Computed values

crystal, space group, system, functional, remark, result
zinc-blende AlP, F-43m, +1.2% uniaxial strain along [111], DFT-PBEsol, -, "energy relative to the unstrained cell 1.307 meV/atom; uniaxial stress, positive in tension 1.748 GPa"
L12 MnNi3, Pm-3m, "+1.6% biaxial strain in the (001) plane, other dimensions held", HSE12s, doubtful, "energy relative to the unstrained cell -53.73 meV/atom; mean in-plane stress, positive in tension -6.317 GPa"
baddeleyite-type HfO2, -, "(010) biaxial strain, ε = +2%", DFT-PBEsol, -, "energy relative to the unstrained cell 7.696 meV/atom; mean in-plane stress, positive in tension 5.925 GPa"
rhombohedral Cu3Pt2, #166, "biaxially strained by +2.4% in the (0001) plane, cell otherwise fixed", SevenNet-l3i5 (machine-learned potential), -, "energy relative to the unstrained cell 20.84 meV/atom; mean in-plane stress, positive in tension 9.533 GPa"
rhombohedral AlAs2Ga3P2, #160, "(11-20) biaxial strain, ε = +2%", r2SCAN+D3(BJ)-ATM, -, "energy relative to the unstrained cell 9.382 meV/atom; mean in-plane stress, positive in tension 3.444 GPa"
pseudocubic P4Si3, #215, "(110) biaxial strain, ε = +1.5%", MACE-MPA-0+D3(BJ) (machine-learned potential), -, "energy relative to the unstrained cell 4.169 meV/atom; mean in-plane stress, positive in tension 2.392 GPa"
trigonal SSeW, #164, "(0001) biaxial strain, ε = -2.4%", PET-OMat-S+D3(BJ) (machine-learned potential), -, "energy relative to the unstrained cell 17.50 meV/atom; mean in-plane stress, positive in tension -6.452 GPa"
orthorhombic BeCdSSe, #31, "(001) biaxial strain, ε = +0.8%", SevenNet-0 (machine-learned potential), -, "energy relative to the unstrained cell 0.929 meV/atom; mean in-plane stress, positive in tension 0.859 GPa"
orthorhombic Au2CuNb3Zn6, #65, -3.6% [010] uniaxial strain, DFT-HSE06, doubtful, energy relative to the unstrained cell 4.689 meV/atom
YScV2O8, I-4, -1.5% biaxial strain in the (001) plane, DFT-PBEsol, -, "energy relative to the unstrained cell 4.822 meV/atom; mean in-plane stress, positive in tension -4.795 GPa"
YAlO3, Pnma, "+2.4% uniaxial strain along [100], other dimensions held", DFT-PBEsol, -, "energy relative to the unstrained cell 5.399 meV/atom; uniaxial stress, positive in tension 7.014 GPa"
rhombohedral Ge3SeSn2Te4, #160, "(11-20) biaxial strain, ε = -1.6%", r2SCAN+rVV10, -, "energy relative to the unstrained cell 3.824 meV/atom; mean in-plane stress, positive in tension -1.418 GPa"